Within r2SCAN+rVV10//rev-vdW-DF2, the reaction C5H6* → C5H5* + H* on the Mo(111) surface (remark: not checked against measurements) is found to have an energy of reaction with all species adsorbed separately of -0.70 eV.
SiBrN(CH3)2* → N(CH3)2* + SiBr* on TiSi(210) (Si-term., b < c < a) was studied in RPBE//rev-vdW-DF2 (remark: not checked against measurements), where its energy of reaction with all species adsorbed separately equals 0.50 eV.
Within r2SCAN+rVV10, the reaction C (second layer) + Si (top layer) → C (top layer) + Si (second layer) (direct exchange between the top two layers; the two bonded atoms swap places directly, with no adatom or vacancy to help) on H-terminated Si(001)-(2×1) under +3.0% in-plane strain (2.51 nm² surface cell) (remark: not checked against measurements) is found to have a reaction energy of -0.67 eV.
The reaction OH* + EtOH → OEt* + H2O (EtOH = ethanol) on OH-terminated a-WO3 (4.1 OH/nm²) as a model for tungsten native oxide (1.46 nm² supercell) was studied in ωB97M-V//r2SCAN+rVV10 (remark: not checked against measurements; one patch of a glass that a learned potential made; the gaseous product is hardly bound there), where its adsorbed-product state energy with respect to the isolated reactants equals 0.01 eV.